Calculated properties

Formula & Symmetry & System & Theory & Remark & Result \\
\hline
O vacancy with added H near the amorphous ZrO₂/amorphous Al₂O₃ interface & - & 1.9 Å deep in a-Al₂O₃, measured from interface 1 & HISS & one site in one model; a lower structure may be missing; the passivant doesn't stay bonded at the defect; not checked against measurements & binding energy E_b referenced to an isolated H atom, positive for a bound state, with the defect charge unchanged at +2 -0.31 eV \\
Al(acac)* → Al* + acac* on the Pt(111) surface & - & acac: acetylacetonate & r2SCAN+rVV10//rev-vdW-DF2 & the same calculation in rev-vdW-DF2 missed its lab check & activation energy (E_a) relative to the adsorbed reactant state 2.45 eV \\
β-Si₃N₄ & No. 176 & nitrogen vacancy adjacent to carbon incorporated on the silicon sublattice, N site, CN = 3 (Si), d_avg = 1.73 Å, M = 0 μB (q = +3), 1 μB (q = +2) & DD-r2SCAN & one charge is never the lowest (negative U); the carrier changes its orbital on the way; such barriers missed their lab check, and real ones can be far lower & Marcus barrier for electron capture in charge state +3 1.31 eV; classical thermal barrier for hole capture from the 1D configuration-coordinate model, starting charge state +2 0.01 eV; Marcus barrier for hole capture in charge state +2 0.01 eV \\
amorphous Si2N2O with 1.7 NH2, 3.4 OH and 3.4 NH per nm² & - & C atom (bonded to 2 H and 2 C; one of 2 alike) of intact adsorbed butanal, coverage 0.85 per nm² & PBEsol ΔSCF on r2SCAN+rVV10 geometries & not checked against measurements; one small patch, and a learned potential made the glass; the surface is metastable, as it has a lower form & core-level C 1s binding-energy shift (relative to C bonded to 2 H and 2 C in gaseous butanal, a mean over 2 such atoms) -0.98 eV \\
the aqueous cleavage of the Ti-N bond of Ti(NH2)3-NHTi(NH2)3 (a cluster model of a nitrogen-rich nitride of Ti) by H2O2 (keeping its O-O bond) & - & 3 further explicit waters, etchant at 1 mol/L, a path on which the metal first binds the new group & ωB97M-V/SMD//B3LYP-D4 & this method missed its lab check; the metal has fewer neighbors than in many solids, so may react far more easily than its film; the metal may hold too few waters; ωB97M-V's barriers on metals are below measured ones; forms with a further bridge, which can be much lower, were left out & gas-phase electronic component of the free-energy barrier at 25 °C 55.0 kJ/mol; contribution of implicit solvation to the free energy of activation at 25 °C -19.3 kJ/mol; ZPE part of the Gibbs barrier (25 °C) -3.1 kJ/mol; thermal contribution to the activation enthalpy (excluding zero-point energy) at 25 °C -0.8 kJ/mol; ΔG‡ − ΔH‡ at 25 °C (entropic term, −TΔS‡) -0.7 kJ/mol \\
α-cristobalite SiO₂(101) surface with 4.9 single silanol groups per nm² & - & band of the Hf-O stretch of OH bonded to Hf (the highest in wavenumber of 3 such; one mode per cell) at the reacting site after the step O-HfCl(OH)2* + H2O → O-Hf(OH)3* + HCl (earlier: HfCl4 binds at O-H and loses Cl as HCl, then H2O replaces the grafted group's Cl with OH, releasing HCl (twice)), in-plane cell area of 1.6 nm² & rev-vdW-DF2 & the product may have lower forms & mean bond distance of the stretching bonds 1.928 Å \\
monoclinic HfO2 & P21/c & Ba on Hf's site next to interstitial Li, charge 0, spin 1/2, about C1 symmetry, nucleus: Hf with 7 O at 2.02 to 2.22 Å, 2.17 Å from the atom with the most spin & HSE06 & this charge is never the stable one; the isotropic part lacks core polarization & principal component of A(¹⁷⁷Hf) with the smallest absolute value -10.3 MHz; ¹⁷⁷Hf principal hyperfine coupling constant (middle by magnitude) -10.4 MHz; largest-magnitude principal value of the ¹⁷⁷Hf hyperfine tensor -12.1 MHz \\
ZrHfO₄ & No. 7 & tungsten incorporated on the hafnium sublattice adjacent to fluorine incorporated on the oxygen sublattice, polar orthorhombic phase, Hf and Zr in alternate (001) planes, charge -1, spin 1, on the O site with 2 Hf and 1 Zr at a mean 2.11 Å, about C1 symmetry, nucleus: Zr with 7 O at 2.07 to 2.34 Å and 1 W at 2.81 Å, 2.81 Å from the atom with the most spin & r2SCAN on HSE06 geometries & - & net unpaired spin inside the atomic Voronoi polyhedron -0.070 electrons \\
3-atom Zn nanocluster on the Si(100)-(2×1) surface whose dimer atoms are each terminated by one H & - & lowest-energy structure lying parallel to the surface & r2SCAN+rVV10 & - & minimum Zn–Zn distance within the cluster 2.59 Å; d_min to surface H 2.67 Å; Q_Bader of the cluster 0.35 e; m_s of the cluster (Hirshfeld, net) 0.0 μ_B; cluster–substrate binding energy excluding the relaxation of the detached cluster (positive = bound) 1.22 eV \\
reaction CH3* → CH2* + H* on Si-terminated tetragonal WSi2(112) precovered with 4.8 CH3 per nm² & - & in-plane cell area 1.24 nm² & RPBE//rev-vdW-DF2 & not checked against measurements & surface reaction energy ΔE, each adsorbate in its own cell -0.14 eV \\
w-Zn₀.₆₇Mg₀.₃₃O with 12.5% Al and 6.25% compensating vacancies on the cation sublattice & - & zero external stress, single Zn₂₃Mg₁₆Al₆O₄₈ SQS cell, concerted ferroelectric switching via layered hexagonal geometry & HSE06 on r2SCAN+rVV10 geometries & - & calculated bandgap (at the transition state) 3.4 eV \\
C & Fd-3m & Re on C's site, net spin 1 μB at charge 0 and 0 μB at charge -1 & DD-r2SCAN & such values missed their lab check & Franck–Condon shift d_FC in charge state 0, from the geometry of charge state -1 0.03 eV; mean number of phonons emitted (Huang–Rhys factor) on relaxing in charge state 0 from the charge -1 geometry 0.35; effective mode energy in charge state 0, one-dimensional 0/-1 configuration coordinate 89 meV; Franck–Condon shift d_FC in charge state -1, from the geometry of charge state 0 0.03 eV; mean number of phonons emitted (Huang–Rhys factor) on relaxing in charge state -1 from the charge 0 geometry 0.36; effective mode energy in charge state -1, one-dimensional 0/-1 configuration coordinate 91 meV \\
fluorine-passivated α-Al₂O₃(0001) with 10.2 fluorine atoms per nm² & - & reaction Al(NMe2)* + F* + HNMe2(g) → Al(NMe2)2* + HF(g) at a top Al atom (originally bonded to 3 F and 3 O), for a reconstructed variant of the surface, lateral cell area 1.37 nm² & RPBE//r2SCAN+rVV10 & not checked against measurements; the surface has many rebuilt forms, and lower ones may exist & ΔE_uptake of the ligand 0.95 eV \\
amorphous ternary oxide containing gallium and zinc in a mole ratio of 1 to 2 & - & O atom (of a hydroxyl; neighbours Zn at 1.91 Å (which has 4 O), Zn at 2.03 Å (4 O), Zn at 2.19 Å (5 O); H at 1.027 Å; 1.03 Å from the defect) at interstitial H (charge -1; as a hydroxyl; nearest metals Zn at 2.2 Å, Zn at 2.4 Å, Zn at 2.5 Å, Zn at 2.6 Å and Zn at 2.7 Å) & LAK ΔSCF on r2SCAN geometries & a learned potential made the glass; metals trap two of the electrons, and in HSE06 such forms are almost never as stable as charge +1; includes a lasting rearrangement of the glass; without the cell's charged background, about 0.2 eV higher per unit of positive charge & ΔBE(O 1s) relative to the O mean in the defect-free film 0.58 eV \\
bare Al(111) & - & band of the Al-Cl stretch of Cl bonded to Al and Mo (3 modes per cell) at the reacting site after the step MoOCl4 → MoOCl3* + Cl*, 1.1 nm² cell & r2SCAN+rVV10 & such values missed their lab check in r2SCAN+rVV10; the product may have lower forms & harmonic vibrational frequency of the band's lowest mode 317 cm^-1; ω_harm (highest mode of the band) 330 cm^-1 \\
bilayer of GaSe-type GaInS2 (S-In-Ga-S from the bottom) on GaSe midway between AbbA BaaB and AbbA CbbC stacking & - & sites labeled bottom to top, uppercase for anions and lowercase for cations, strained to the same lattice parameter & rev-vdW-DF2 & not checked against measurements; sensitive to the choice of valence shells & ΔE relative to AbbA BaaB stacking 13.76 meV per unit cell; perpendicular distance between facing atomic planes of neighbouring layers 3.218 Å \\
C5H6(ad) → C5H5(ad) + H(ad) on NiAl(100) (Al-terminated) & - & - & RPBE//rev-vdW-DF2 & not checked against measurements & surface reaction energy ΔE, each adsorbate in its own cell -0.05 eV \\
InP & No. 216 & ordered substitutional alloy with As occupying 1/8 of the P sites, neutral In₈P₇As supercell, space group F4̄3m, uniaxial tension along [111], all other stress components relaxed & RPBE & - & tensile stress (true) at 15% extension 8.97 GPa; tensile stress (true) at 16.2% extension 8.84 GPa; tensile stress (true) at 17.5% extension 8.49 GPa \\
gaseous SiF2(OH)2 & - & name: difluorodihydroxysilane & binary-encounter-Bethe (BEB) theory on G0W0 levels//ωB97X-D3(BJ) & not checked against measurements & total cross section for ionization by electron impact at 15 eV 0.153 Å²; total cross section for ionization by electron impact at 20 eV 1.34 Å²; total cross section for ionization by electron impact at 30 eV 3.93 Å²; total cross section for ionization by electron impact at 50 eV 6.70 Å²; total cross section for ionization by electron impact at 70 eV 7.81 Å²; total cross section for ionization by electron impact at 100 eV 8.24 Å² \\
reaction Ta((CH3)3CN)(N(CH3)2)3(NH)* → Ta((CH3)3CN)(N(CH3)2)2(NH)* + N(CH3)2* on N-terminated ε-TaN(10-11) & - & - & optB88-vdW//rev-vdW-DF2 & the same calculation in rev-vdW-DF2 missed its lab check & activation energy (E_a) relative to the adsorbed reactant state 0.71 eV \\
interfacial Fe in the Cu(111)/Ti-TiN(111) coincidence interface (Ti-terminated TiN) & - & preferred site, area per solute 0.66 nm², surface cell ratio 4:3, relative rotation 30°, residual TiN strain -2.4% / -2.4% & r2SCAN & an idealized interface, with no sites tried inside the TiN & distance from the Fe solute to the nearest Ti atom 2.44 Å; distance from the Fe solute to the nearest Cu atom 2.44 Å; q_Bader of the Fe solute 0.06 e; on-site moment of the Fe solute by Hirshfeld population analysis 2.78 μ_B; Voronoi volume of the Fe solute 12.5 Å³ \\
amorphous ternary oxide containing gallium and zinc in a mole ratio of 5 to 1 & - & O atom (bonded to 3 Ga; 3.29 Å from the defect) at interstitial H (charge +1; as a hydroxyl; nearest metals Ga at 2.3 Å, Ga at 2.4 Å, Ga at 2.5 Å, Ga at 2.6 Å and Ga at 3.4 Å) & r2SCAN & not checked against measurements; a learned potential made the glass; includes a lasting rearrangement of the glass; without the cell's charged background, about 0.2 eV higher per unit of positive charge; with the core hole its sign may differ & initial-state contribution to the O 1s binding energy shift from the average over O atoms in the defect-free film 0.21 eV; O 1s BE shift (initial state only, same atom, defective minus pristine) 0.25 eV \\
pyridine adsorbed on bare monoclinic ZrO2(001) & - & not dissociated, surface concentration 0.93E14 cm-2 & r2SCAN+rVV10 & the surface is metastable, as it has a lower form; a bond of the surface opens & net QTAIM charge of the adsorbate 0.08 e; adsorbate-induced shift of the vacuum level -1.05 eV \\
gaseous MoCpMe(CO)3 & - & name: tricarbonyl(cyclopentadienyl)(methyl)molybdenum & binary-encounter-Bethe (BEB) theory on G0W0 levels//ωB97X-D3(BJ) & not checked against measurements & total cross section for ionization by electron impact at 8 eV 0.0923 Å²; total cross section for ionization by electron impact at 10 eV 0.978 Å²; total cross section for ionization by electron impact at 12 eV 2.50 Å²; total cross section for ionization by electron impact at 15 eV 5.10 Å²; total cross section for ionization by electron impact at 20 eV 11.3 Å²; total cross section for ionization by electron impact at 30 eV 20.5 Å² \\